DFT results

When polar orthorhombic (Pca21) Hf0.75Zr0.25O2 with Mg on 6.25% of the cation sites and compensating vacancies on 3.12% of the O sites (σ = 0, single SQS configuration, Hf23Zr7Mg2O62) is calculated with HSE (remark: not checked against measurements), the calculated band gap (counting any defect levels) is 5.4 eV.

When the gas-phase protolysis Rh(MeCp)(chd) + HI → Rh(chd)I + MeCpH (MeCpH: 1-methylcyclopentadiene, chd: 1,3-cyclohexadiene) is calculated with transition-state theory with Eckart tunneling on PBE0-D3(BJ)//ωB97X-D3(BJ) (remark: the same calculation in ωB97M-V missed its lab check on rates), the log10 of the rate constant in cm³ molecule⁻¹ s⁻¹ (100 °C, high-pressure limit) is -18.8, the log10 of the rate constant in cm³ molecule⁻¹ s⁻¹ (200 °C, high-pressure limit) is -17.8, the log10 of the rate constant in cm³ molecule⁻¹ s⁻¹ (300 °C, high-pressure limit) is -17.0 and the log10 of the rate constant in cm³ molecule⁻¹ s⁻¹ (400 °C, high-pressure limit) is -16.5.